With r2SCAN, we obtain for tetragonal TaMoRh2 (space group P4/mmm, no. 123) (3/3 SL) a D_calc of 13.28 g/cm^3, an average distance from each atom to its closest neighbor of 2.753 Å, an a-axis length of 2.790 Å, a unit-cell parameter c of 23.27 Å, a mean bond length at the Ta site for 12-fold coordination of 2.790 Å and a mean bond length at the Mo site for 12-fold coordination of 2.759 Å.
Calculations on orthorhombic W2IrRh (space group Pmma, no. 51) (2/2 SL) with PBEsol yield a formation energy per atom of -0.25 eV atom⁻¹.
Calculations on tetragonal LaYC4 (space group P4/mmm, no. 123) (1/1 SL) with HSE06 yield a calculated band gap of 0.00 eV.
With SCAN+rVV10, we obtain for Ba4Pt2CuAu (space group R3m) (1 + 1 superlattice) (remark: doubtful: it includes the strain energy of another functional's geometry) a formation energy per atom of -0.60 eV atom⁻¹.
With DD-RSH-CAM, we obtain for Sr2MgH6 (space group P-3m1) a calculated band gap of 4.27 eV.
Calculations on orthorhombic TaNbFe (space group Fmmm, no. 69) with LDA (remark: doubtful: the average over energy may be far from the value at the Fermi level itself, and can even change the other way) yield an electronic DOS in a window of about ±0.4 eV centered on the Fermi energy of 1.170 states/eV per atom.
Calculations on Ga2TeS (space group P63mc) with rev-vdW-DF2 yield an average volume per atom of 26.3 Å3/atom.
With r2SCAN, we obtain for CaRhSiN (space group P4/nmm) a formation energy per atom of -1.19 eV atom⁻¹.
Calculations on monoclinic HfTiCSi (space group Pm, no. 6) with SevenNet-l3i5 (machine-learned potential) yield an average volume per atom of 14.0 Å3/atom.
Calculations on orthorhombic CaLaCu2Ge4 (space group Amm2, no. 38) with HSE06 yield an electronic DOS in a window of about ±0.4 eV centered on the Fermi energy of 0.243 states/eV per atom.
With SevenNet-0 (machine-learned potential), we obtain for orthorhombic ordered Ta0.5Nb0.5Co2 (space group Pmma, no. 51) (2/2 SL) a shear modulus (VRH average) of 55.11 GPa, an isotropic Young's modulus in the Voigt–Reuss–Hill (VRH) scheme of 151.8 GPa, a ν (Hill average) of 0.377, a speed of sound (longitudinal, polycrystalline) of 5.024 km/s, a polycrystalline shear wave velocity of 2.233 km/s and a θD^el of 321.0 K.
With PET-OMAD-S (machine-learned potential), we obtain for tetragonal Al2SnBi2 (space group I4/mmm, no. 139) a formation energy per atom of 0.18 eV atom⁻¹.
With r2SCAN, we obtain for monoclinic LaScZr2P4 (space group P2_1/m, no. 11) (2/2 SL) a formation energy per atom of -1.60 eV atom⁻¹.
Calculations on orthorhombic RuPtCuAl3 (space group Cmmm, no. 65) (2/2 SL) with rMS-RPBEl yield an electronic DOS in a window of about ±0.4 eV centered on the Fermi energy of 0.302 states/eV per atom.
Calculations on tetragonal Fe2Pt3Ni (space group P4/mmm, no. 123) with EAM (force field) yield an elastic constant C44 of 87.82 GPa, a ν (Hill average) of 0.379, a speed of sound (longitudinal, polycrystalline) of 4.183 km/s, a polycrystalline shear wave velocity of 1.845 km/s and a θD^el of 265.4 K.
Calculations on tetragonal ordered CaMo0.5W0.5O4 (space group I-4, no. 82) (1/1 SL) with AM05 (remark: doubtful) yield an effective mass of electrons of 3.71 m₀.